Simulation summary

| Compound | Space group | Functional | Result |
|---|---|---|---|
| Sr2CuAuO4 | P4/mmm | r2SCAN | formation energy -1.8 eV atom⁻¹ |
| trigonal Cu2HfP2 | P-3m1 | HSE03 | electronic DOS in a window of about ±0.2 eV centered on the Fermi energy 0.085 states/eV per atom |